{"formula": "amorphous In-Ga-Zn oxide (In:Ga:Zn = 1:4:1)", "case": "O atom (bonded to 3 Ga and 1 Zn; 3.07 Å from the defect) at interstitial H (charge -1; as a hydroxyl; nearest metals Ga at 2.4 Å, Zn at 2.5 Å, Zn at 2.5 Å, Ga at 2.8 Å and In at 3.0 Å)", "xc": "HSE06 on r2SCAN geometries", "remark": "such values missed their lab check; a learned potential made the glass; it may ionize in a larger cell; metals trap two of the electrons, and in HSE06 such forms are almost never as stable as charge +1", "quadrupole coupling C_Q of ¹⁷O [MHz]": 3.47}
{"formula": "amorphous In₂O₃", "case": "12 O atoms (those within 4 Å of the defect) at an O vacancy (charge 0; the missing O was bonded to 3 In; nearest metals In at 1.9 Å, In at 2.4 Å, In at 3.1 Å, In at 3.7 Å and In at 3.8 Å)", "xc": "r2SCAN", "remark": "not checked against measurements; a learned potential made the glass; the structure isn't a minimum in HSE06; it may ionize in a larger cell; includes a lasting rearrangement of the glass", "mean initial-state O 1s binding-energy shift (relative to the same atoms without the defect) [eV]": -0.06}